An O atom (bonded to 1 Ga and 3 Zn; 4.00 Å from the defect) at an O vacancy holding two H (charge 0; as two H on metals; the missing O was bonded to 2 In and 1 Zn; nearest metals In at 2.0 Å, Zn at 2.1 Å, In at 2.1 Å, Zn at 3.6 Å and Zn at 3.6 Å) in amorphous InGaZnO4 of low density (5.53 g/cm³) was studied in r2SCAN (remark: such values missed their lab check; a learned potential made the glass), where its quadrupole coupling C_Q of ¹⁷O equals 2.82 MHz and its field-gradient asymmetry η equals 0.88.
An O atom (bonded to 1 Ga and 3 Zn; 2.71 Å from the defect) at interstitial H (charge -1; as a hydroxyl; nearest metals Zn at 2.5 Å, In at 2.5 Å, Zn at 2.6 Å, Zn at 2.6 Å and In at 2.7 Å) in amorphous In-Ga-Zn oxide (In:Ga:Zn = 1:1:4) was studied in HSE06 on r²SCAN geometries (remark: such values missed their lab check; a learned potential made the glass; it may ionize in a larger cell; metals trap two of the electrons, and in HSE06 such forms are almost never as stable as charge +1; includes a lasting rearrangement of the glass), where its quadrupole coupling C_Q of ¹⁷O equals 2.18 MHz.
An O atom (bonded to 1 In and 3 Zn; to 2 In and 2 Zn without the defect; 3.64 Å from the defect) at interstitial H (charge -1; as a hydroxyl; nearest metals Zn at 2.4 Å, Zn at 2.5 Å, Zn at 2.6 Å, Ga at 2.6 Å and Zn at 3.0 Å) in amorphous In-Ga-Zn oxide (In:Ga:Zn = 1:3:6) was studied in HSE06 on r²SCAN geometries (remark: such values missed their lab check; a learned potential made the glass; metals trap two of the electrons, and in HSE06 such forms are almost never as stable as charge +1; includes a lasting rearrangement of the glass), where its quadrupole coupling C_Q of ¹⁷O equals 2.57 MHz.
Within HSE06 on r²SCAN geometries, an O atom (bonded to 3 In at 2.03 to 2.10 Å) in amorphous In-Ga oxide (In:Ga = 3:1) (defect-free, quenched sample 4) (remark: such values missed their lab check; a learned potential made the glass) is found to have a quadrupole coupling C_Q of ¹⁷O of 5.63 MHz.
Within LAK on r²SCAN geometries, an O atom (bonded to 2 In and 2 Ga; 2.61 Å from the defect) at interstitial H (charge -1; as a hydroxyl; nearest metals Zn at 2.3 Å, Ga at 2.5 Å, In at 2.7 Å, In at 2.7 Å and In at 2.7 Å) in amorphous multicomponent oxide with In, Ga and Zn cations in a mole ratio of 3:2:1 (remark: such values missed their lab check; a learned potential made the glass; it may ionize in a larger cell; metals trap two of the electrons, and in HSE06 such forms are almost never as stable as charge +1; includes a lasting rearrangement of the glass) is found to have a quadrupole coupling C_Q of ¹⁷O of 3.44 MHz.
An O atom (bonded to 2 In and 1 Ga at 1.80 to 2.24 Å) in amorphous multicomponent oxide with In, Ga and Zn cations in a mole ratio of 1:3:2 (defect-free, quenched sample 4) was studied in r2SCAN (remark: such values missed their lab check; a learned potential made the glass), where its quadrupole coupling C_Q of ¹⁷O equals 5.37 MHz and its field-gradient asymmetry η equals 0.30.
An O atom (bonded to 3 In and 1 Zn; 3.52 Å from the defect) at an O vacancy (charge +2; the missing O was bonded to 2 In and 2 Zn; nearest metals In at 2.0 Å, Zn at 2.4 Å, In at 2.5 Å, Zn at 3.2 Å and Zn at 3.3 Å) in amorphous multicomponent oxide with In, Ga and Zn cations in a mole ratio of 1:1:2 was studied in LAK on r²SCAN geometries (remark: such values missed their lab check; a learned potential made the glass; includes a lasting rearrangement of the glass), where its quadrupole coupling C_Q of ¹⁷O equals -2.31 MHz.
An O atom (bonded to 2 Ga and 1 Zn at 1.79 to 1.94 Å) in amorphous multicomponent oxide with In, Ga and Zn cations in a mole ratio of 5:1:3 (defect-free, quenched sample 4) was studied in r²SCAN with semicore states (remark: such values missed their lab check; a learned potential made the glass), where its quadrupole coupling C_Q of ¹⁷O equals 5.86 MHz.
Within HSE06 on r²SCAN geometries, an O atom (bonded to 3 Ga; 2.90 Å from the defect) at an O vacancy (charge +2; the missing O was bonded to 3 Ga; nearest metals Ga at 2.5 Å, Ga at 2.6 Å, Ga at 2.8 Å, Zn at 3.5 Å and Ga at 3.6 Å) in amorphous multicomponent oxide with In, Ga and Zn cations in a mole ratio of 1:2:1 (remark: such values missed their lab check; a learned potential made the glass; includes a lasting rearrangement of the glass) is found to have a quadrupole coupling C_Q of ¹⁷O of 5.44 MHz.
An O atom (bonded to 3 In; 2.66 Å from the defect) at an O vacancy holding one H (charge -1; as H on metal; the missing O was bonded to 3 In and 1 Zn; nearest metals In at 1.7 Å, In at 2.0 Å, In at 2.3 Å, In at 3.5 Å and In at 3.9 Å) in amorphous multicomponent oxide with In, Ga and Zn cations in a mole ratio of 10:1:1 was studied in HSE06 on r²SCAN geometries (remark: such values missed their lab check; a learned potential made the glass; it may ionize in a larger cell; metals trap two of the electrons, and in HSE06 such forms are almost never as stable as charge +1), where its quadrupole coupling C_Q of ¹⁷O equals 5.36 MHz.
An O atom (bonded to 3 In and 1 Zn; 2.95 Å from the defect) at an O vacancy holding two H (charge +2; as one H on metal and a hydroxyl; the missing O was bonded to 4 In; nearest metals In at 2.0 Å, In at 2.1 Å, In at 2.4 Å, In at 2.6 Å and In at 3.5 Å) in amorphous In-Zn oxide (In:Zn = 1:1) was studied in HSE06 on r²SCAN geometries (remark: such values missed their lab check; a learned potential made the glass), where its quadrupole coupling C_Q of ¹⁷O equals 1.15 MHz.
An O atom (bonded to 2 In and 1 Ga; 3.93 Å from the defect) at interstitial H (charge -1; as a hydroxyl; nearest metals Ga at 2.3 Å, In at 2.5 Å, In at 2.7 Å, In at 2.9 Å and Zn at 3.2 Å) in amorphous multicomponent oxide with In, Ga and Zn cations in a mole ratio of 2:2:1 was studied in r2SCAN (remark: such values missed their lab check; a learned potential made the glass; metals trap two of the electrons, and in HSE06 such forms are almost never as stable as charge +1), where its quadrupole coupling C_Q of ¹⁷O equals 4.59 MHz and its field-gradient asymmetry η equals 0.52.
An O atom (neighbours In at 2.08 Å (which has 5 O), In at 2.09 Å (6 O), In at 2.21 Å (5 O); 3.61 Å from the defect) at an O vacancy (charge 0; the missing O was bonded to 3 In; nearest metals In at 1.9 Å, In at 2.4 Å, In at 3.1 Å, In at 3.7 Å and In at 3.8 Å) in glassy In2O3 was studied in LAK on r²SCAN geometries (remark: such values missed their lab check; a learned potential made the glass; the structure isn't a minimum in HSE06; it may ionize in a larger cell; includes a lasting rearrangement of the glass), where its quadrupole coupling C_Q of ¹⁷O equals 4.30 MHz and its field-gradient asymmetry η equals 0.41.
Within r²SCAN with semicore states, an O atom (bonded to 1 In, 1 Ga and 1 Zn at 1.79 to 2.05 Å) in amorphous multicomponent oxide with In, Ga and Zn cations in a mole ratio of 2:1:1 (defect-free, quenched sample 2) (remark: such values missed their lab check; a learned potential made the glass) is found to have a quadrupole coupling C_Q of ¹⁷O of 5.42 MHz.
Within r2SCAN, an O atom (bonded to 3 Ga; 2.40 Å from the defect) (the lower in coupling of 2 such) at an O vacancy holding two H (charge 0; as two H on metals; the missing O was bonded to 4 Ga; nearest metals Ga at 1.8 Å, Ga at 2.1 Å, Ga at 2.2 Å, Ga at 2.3 Å and Ga at 3.2 Å) in glassy Ga2O3 (remark: such values missed their lab check; a learned potential made the glass) is found to have a quadrupole coupling C_Q of ¹⁷O of -4.69 MHz and a field-gradient asymmetry η of 0.87.
An O atom (bonded to 1 In and 3 Ga; 2.78 Å from the defect) at an O vacancy (charge 0; the missing O was bonded to 1 In and 2 Ga; nearest metals In at 1.5 Å, Ga at 1.8 Å, Ga at 2.5 Å, Ga at 3.4 Å and Ga at 3.7 Å) in amorphous ternary oxide containing indium and gallium in a mole ratio of 1 to 5 was studied in r2SCAN (remark: such values missed their lab check; a learned potential made the glass; the sign means little, as η is near 1), where its quadrupole coupling C_Q of ¹⁷O equals 3.03 MHz and its field-gradient asymmetry η equals 0.92.
An O atom (bonded to 2 In and 2 Ga at 1.92 to 2.28 Å) in amorphous ternary oxide containing indium and gallium in a mole ratio of 1 to 1 (defect-free, quenched sample 1) was studied in HSE06 on r²SCAN geometries (remark: such values missed their lab check; a learned potential made the glass), where its quadrupole coupling C_Q of ¹⁷O equals -2.67 MHz.
Within LAK on r²SCAN geometries, an O atom (bonded to 1 In and 2 Ga; 2.83 Å from the defect) at an O vacancy holding one H (charge -1; as H on metal; the missing O was bonded to 1 In and 2 Ga; nearest metals Ga at 1.8 Å, Ga at 1.8 Å, In at 2.1 Å, Ga at 3.6 Å and Ga at 3.6 Å) in amorphous In-Ga-Zn oxide (In:Ga:Zn = 2:3:1) (remark: such values missed their lab check; a learned potential made the glass; it may ionize in a larger cell; metals trap two of the electrons, and in HSE06 such forms are almost never as stable as charge +1) is found to have a quadrupole coupling C_Q of ¹⁷O of 4.70 MHz.
Within LAK on r²SCAN geometries, an O atom (bonded to 2 In and 2 Zn; 2.79 Å from the defect) at an O vacancy holding two H (charge +2; as one H on metal and a hydroxyl; the missing O was bonded to 2 In and 2 Zn; nearest metals In at 2.0 Å, Zn at 2.1 Å, In at 2.7 Å, Zn at 3.3 Å and Zn at 3.4 Å) in amorphous ternary oxide containing indium and zinc in a mole ratio of 2 to 1 (remark: such values missed their lab check; a learned potential made the glass) is found to have a quadrupole coupling C_Q of ¹⁷O of -1.89 MHz.
An O atom (bonded to 3 In and 1 Zn; 2.96 Å from the defect) at an O vacancy holding one H (charge -1; as H on metal; the missing O was bonded to 3 In and 1 Zn; nearest metals Ga at 1.7 Å, In at 1.7 Å, In at 2.5 Å, In at 2.9 Å and Zn at 3.2 Å) in amorphous In-Ga-Zn oxide (In:Ga:Zn = 4:1:1) was studied in HSE06 on r²SCAN geometries (remark: such values missed their lab check; a learned potential made the glass; metals trap two of the electrons, and in HSE06 such forms are almost never as stable as charge +1), where its quadrupole coupling C_Q of ¹⁷O equals 2.26 MHz.
An O atom (bonded to 1 Ga and 2 Zn; 2.25 Å from the defect) at an O vacancy holding one H (charge -1; as H on metal; the missing O was bonded to 2 Ga and 1 Zn; nearest metals Ga at 1.4 Å, Zn at 1.5 Å, Ga at 2.1 Å, Zn at 3.1 Å and Ga at 3.3 Å) in amorphous ternary oxide containing gallium and zinc in a mole ratio of 2 to 1 was studied in LAK on r²SCAN geometries (remark: such values missed their lab check; a learned potential made the glass; metals trap two of the electrons, and in HSE06 such forms are almost never as stable as charge +1), where its quadrupole coupling C_Q of ¹⁷O equals 4.27 MHz.
Within HSE06 on r²SCAN geometries, an O atom (bonded to 4 Zn at 1.94 to 2.06 Å) in amorphous ternary oxide containing gallium and zinc in a mole ratio of 1 to 5 (defect-free, quenched sample 1) (remark: such values missed their lab check; a learned potential made the glass) is found to have a quadrupole coupling C_Q of ¹⁷O of -2.85 MHz.
An O atom (bonded to 3 In; 3.65 Å from the defect) at interstitial H (charge -1; as H on metal; nearest metals In at 1.9 Å, In at 2.0 Å, In at 2.7 Å, In at 2.9 Å and In at 3.4 Å) in amorphous ternary oxide containing indium and zinc in a mole ratio of 5 to 1 was studied in LAK on r²SCAN geometries (remark: such values missed their lab check; a learned potential made the glass; usually not the lowest form at this charge; includes a lasting rearrangement of the glass), where its quadrupole coupling C_Q of ¹⁷O equals 3.40 MHz.
Within HSE06 on r²SCAN geometries, an O atom (bonded to 2 Ga and 1 Zn at 1.83 to 2.01 Å) in amorphous ternary oxide containing gallium and zinc in a mole ratio of 1 to 1 (defect-free, quenched sample 2) (remark: such values missed their lab check; a learned potential made the glass) is found to have a quadrupole coupling C_Q of ¹⁷O of 6.26 MHz.